[DFT-HSE06] In6TaVO8 in Pmm2 (remark: doubtful: the cell and its end members may not have kept one structure): energy of mixing ΔE_mix (reference states: In3VO4 and In3TaO4, both in space group Imm2) = 3.480 meV atom⁻¹